## subsurface O interstitial in Ru(10-10), O coverage 4.3 atoms/nm² (3 per cell), most weakly bound atom at its most stable site 2.15–4.3 Å below the surface, the rest staying adsorbed
rev-vdW-DF2 results
remark: this method missed its lab check on pure metals
energy difference ΔE with respect to O at the surface adsorption site: 3.85 eV

## subsurface O interstitial in Pt(111), oxygen overlayer of 4.2 atoms/nm² (2 per cell), most loosely bound atom at its most stable interstitial site within a depth of 2.15 Å, others left adsorbed
BEEF-vdW on rescaled rev-vdW-DF2 geometries results
remark: the same calculation in rev-vdW-DF2 missed its lab check on pure metals
energy difference ΔE with respect to O at the surface adsorption site: 1.21 eV

## interstitial O in the subsurface region of the Mo/Si-terminated tetragonal MoSi2(110) surface, oxygen overlayer of 5.6 atoms/nm² (3 per cell), most loosely bound atom at its most stable interstitial site within a depth of 2.15 Å, others left adsorbed
RPBE on rescaled rev-vdW-DF2 geometries results
remark: the same calculation in rev-vdW-DF2 missed its lab check on pure metals; metastable, as a structure with another adatom moved lies lower
energy difference ΔE with respect to O at the surface adsorption site: 1.91 eV